| compound | case | method | remark | log10 of the uptake rate on Ru(0001) over that on SiO2 (150 °C) | log10 of the uptake rate on Ru(0001) over that on SiO2 (250 °C) |
|---|---|---|---|---|---|
| clean Ru(0001) vs. amorphous SiO2 with 4.1 OH/nm² | initial uptake of bis(ethylcyclopentadienyl)ruthenium after the inhibitor (dimethylamino)trimethylsilane (100 Pa; a layer with a one-molecule gap in each cell wherever it stays), precursor supplied at 10 Pa | transition-state theory on optB88-vdW//r²SCAN+rVV10 (no better than guessing on published processes) | r2SCAN+rVV10 missed its lab check on sticking probabilities; first steps on ideal surfaces, not a film's selectivity; one patch of a glass that a learned potential made; the slab has a lower form; this approach missed its lab check on selectivity; uptake on Ru(0001) may be too high; uptake on SiO2 may be too high | 24.7 | 21.4 |